DFT results

* Sb$_2$S$_5$ (diantimony pentasulfide) (space group C2/c): r2SCAN (remark: doubtful) hole effective mass (harmonic mean over directions) 0.805 m_0
* Zn$_6$HgS$_6$Se (space group R3m): LDA hole effective mass (harmonic mean over directions) 0.361 m_0
* Cd4HgS4Te (space group I-4m2): AM05+U (remark: doubtful: the gap is so narrow that the bands may be inverted) hole effective mass (harmonic mean over directions) 0.152 m_0
* CaGa$_2$O$_4$ (monocalcium gallate) (space group P2$_1$): r2SCAN hole effective mass (harmonic mean over directions) 1.762 m_0
* InAl$_4$N$_5$ (space group I$\bar{4}$): PBEsol (remark: doubtful) hole effective mass (harmonic mean over directions) 0.606 m_0
* Cd$_2$AlBiO$_6$ (space group R3): r2SCAN hole effective mass (harmonic mean over directions) 2.053 m_0
* NaAgZnSnS4 (space group I-4): LDA (remark: doubtful) hole effective mass (harmonic mean over directions) 0.456 m_0
* Sc$_2$Si$_4$O$_{11}$ (space group P$\bar{1}$): TASK (remark: doubtful) hole effective mass (harmonic mean over directions) 6.829 m_0
* Na$_3$CuAgAuC$_6$ (space group Cm): PBEsol hole effective mass (harmonic mean over directions) 1.085 m_0, G$_{VRH}$ 22.93 GPa, Young's modulus (Voigt–Reuss–Hill average) 58.99 GPa, frequency of the highest optical mode at Γ in the computed cell 1984 1/cm, E$_{mix}$ (ref. Na$_3$Ag$_2$AuC$_6$ and Na$_3$Cu$_2$AuC$_6$, both C2/m) 0.571 meV per atom, polycrystalline Poisson's ratio ν (Hill average) 0.286
* InGaV$_2$O$_8$ (space group C2/m): HLE16 hole effective mass (harmonic mean over directions) 2.452 m_0
* NaLaRuH$_6$ (space group F$\bar{4}$3m): PBEsol hole effective mass (harmonic mean over directions) 2.771 m_0, G$_{VRH}$ 35.84 GPa, Young's modulus (Voigt–Reuss–Hill average) 90.17 GPa, C11 113.6 GPa, C12 36.38 GPa
* HfN$_2$O$_6$F$_2$ (space group P$\bar{3}$m1): TASK (remark: doubtful) hole effective mass (harmonic mean over directions) 2.427 m_0
* AgAlP$_2$Se$_5$S (space group P1): r2SCAN+D3(BJ) (remark: doubtful) hole effective mass (harmonic mean over directions) 0.655 m_0
* SrMgPO$_4$F (space group C2/c): PBEsol (remark: doubtful) hole effective mass (harmonic mean over directions) 2.667 m_0
* LaLuTa$_2$O$_8$ (space group C2): r2SCAN+D3(BJ) hole effective mass (harmonic mean over directions) 1.933 m_0
* TlVF6 (space group R-3m): HSE06 (remark: doubtful) hole effective mass (harmonic mean over directions) 1.497 m_0
* SrSnSSe (space group Pmm2): PBEsol (remark: doubtful: the gap is so narrow that the bands may be inverted) hole effective mass (harmonic mean over directions) 0.079 m_0
* Ca$_2$LaNbO$_6$ (space group I4/m): r2SCAN (remark: doubtful) hole effective mass (harmonic mean over directions) 1.583 m_0
* Sn3S2Se4 (space group Cm): vdW-DF-C09 hole effective mass (harmonic mean over directions) 0.456 m_0
* YScGa$_2$N$_4$ (space group C2/m): r2SCAN hole effective mass (harmonic mean over directions) 0.543 m_0
* CsCuTe (space group P6$_3$/mmc): r2SCAN hole effective mass (harmonic mean over directions) 0.226 m_0
* Al4P2BiSb (space group P-4m2): HSE06 (remark: doubtful) hole effective mass (harmonic mean over directions) 0.225 m_0
* InZrF5 (space group Imm2): vdW-DF hole effective mass (harmonic mean over directions) 1.391 m_0
* Na$_3$Ag$_3$As$_2$ (space group R$\bar{3}$m): PBEsol (remark: doubtful: the gap is so narrow that the bands may be inverted) hole effective mass (harmonic mean over directions) 0.232 m_0